We ran HSE06 on r2SCAN+rVV10 geometries on Mg-Si co-doped wurtzite AlN with 8.33% Mg and 8.33% Si on the cation sites ((0001) thin film under +3% biaxial strain, one quasirandom Al₄₀Mg₄Si₄N₄₈ supercell) (remark: this method missed its lab check) and found that its computed band gap (counting any defect levels) is 4.44 eV.
We ran HSE06 on r2SCAN+rVV10 geometries on zinc-blende-type AlN alloyed with Nd at a cation fraction of 8.33% (zero external stress, random alloy modelled by one Al₄₄Nd₄N₄₈ SQS) (remark: this method missed its lab check; 4f levels left out) and found that its computed band gap (counting any defect levels) is 4.05 eV.
When P21/c-ZrO₂ (+1% biaxial strain relative to the polar phase's (111) plane, lowest-energy orientation for this phase) is calculated with r²SCAN (remark: not checked against measurements), the computed band gap is 4.44 eV.
We ran r2SCAN+rVV10 on As-doped wurtzite Al₀.₇₅Sc₀.₂₅N (2.08% anion substitution) (zero external stress, random alloy modelled by one Al₃₆Sc₁₂N₄₇As SQS) (remark: the same calculation in HSE06 missed its lab check) and found that its computed band gap (counting any defect levels) is 3.09 eV.
When non-polar orthorhombic (Pbcn) HfO2 (clamped to the polar phase's (111) plane at +3% biaxial strain, in its own lowest orientation) is calculated with r2SCAN+rVV10 (remark: not checked against measurements), the computed band gap is 5.32 eV.
When the wurtzite polymorph of ZnO (film orientation (0001), -1% biaxial strain, lowest unconstrained path located for switching 48 formula units) is calculated with HSE06 on r2SCAN+rVV10 geometries, the computed band gap (at the transition state) is 2.56 eV.
We ran r2SCAN+rVV10 on polar Pca2₁ HfO₂ containing Al on 12.5% of cation sites together with compensating O-site vacancies on 3.12% of O sites ((001) thin film under +2% biaxial strain, one quasirandom Hf₂₈Al₄O₆₂ supercell) (remark: not checked against measurements; a more distorted form of the stress-free polar phase is lower) and found that its computed band gap (counting any defect levels) is 4.31 eV.
When tetragonal (P42/nmc) HfO₂ co-doped with Al on 6.25% and Sc on 6.25% of the cation sites, with compensating vacancies on 3.12% of the O sites (zero external stress, random alloy modelled by one Hf₂₈Al₂Sc₂O₆₂ SQS) is calculated with LDA (remark: not checked against measurements; the tetragonal cell is distorted, and is tetragonal only on average), the computed band gap (counting any defect levels) is 4.20 eV.
We ran r²SCAN on polar Pca2₁ ZrO₂ containing Sr on 3.12% of cation sites together with compensating O-site vacancies on 1.56% of O sites (coherent with the (001) plane of the polar phase at +1% biaxial strain, in its own most stable orientation, one SQS supercell (Zr₃₁SrO₆₃)) (remark: not checked against measurements) and found that its computed band gap (counting any defect levels) is 4.01 eV.
We ran HSE on polar orthorhombic (Pca21) ZrO2 with Gd on 3.12% of the cation sites and F on 1.56% of the anion sites (stress-free, one quasi-random Zr31GdO63F cell) (remark: not checked against measurements; 4f levels left out) and found that its computed band gap (counting any defect levels) is 5.58 eV.
We ran HSE06 on r2SCAN+rVV10 geometries on monoclinic ZrO₂, space group P21/c, doped with barium (3.12% of cation sites) and containing 1.56% compensating oxygen vacancies (coherent with the (001) plane of the polar phase at -3% biaxial strain, in its own most stable orientation, one SQS supercell (Zr₃₁BaO₆₃)) (remark: not checked against measurements) and found that its computed band gap (counting any defect levels) is 5.27 eV.
We ran HSE06 on r2SCAN+rVV10 geometries on polar orthorhombic (Pca2_1) HfO₂, La on 6.25% of cation sites, Ce on 3.12% of cation sites, compensating O vacancies on 1.56% of O sites (stress-free boundary conditions, one quasirandom Hf₂₉La₂CeO₆₃ simulation cell, whole-cell polarization switching that swaps polar and spacer layers) (remark: another path to the same state is lower) and found that its computed band gap (at the transition state) is 4.04 eV.
When Ge-doped monoclinic HfO₂ (P21/c) with 18.8% of cation sites substituted (zero external stress, random alloy modelled by one Hf₂₆Ge₆O₆₄ SQS) is calculated with LDA (remark: not checked against measurements), the computed band gap (counting any defect levels) is 3.43 eV.
When Hf₀.₅Zr₀.₅O₂ + 6.25 at.% Sc (cation basis), orthorhombic Pbca, antipolar, with 1.56% of O sites empty to balance the dopant charge (coherent with the (111) plane of the polar phase at +1% biaxial strain, in its own most stable orientation, one SQS supercell (Hf₁₅Zr₁₅Sc₂O₆₃)) is calculated with GGA-PBEsol (remark: not checked against measurements), the computed band gap (counting any defect levels) is 3.62 eV.
We ran HSE06 on r2SCAN+rVV10 geometries on wurtzite-type GaN with scandium substituted on 8.33% of the cation sites (uniform switching path through layered-hexagonal, (0001) film, ε_biax = -1%, one quasirandom Ga₄₄Sc₄N₄₈ cell) and found that its computed band gap (at the transition state) is 3.46 eV.
When wurtzite-type AlN with gadolinium substituted on 8.33% of the cation sites ((0001) thin film under 0% biaxial strain, one quasirandom Al₄₄Gd₄N₄₈ supercell) is calculated with r²SCAN (remark: the same calculation in HSE06 missed its lab check; 4f levels left out), the computed band gap (counting any defect levels) is 4.09 eV.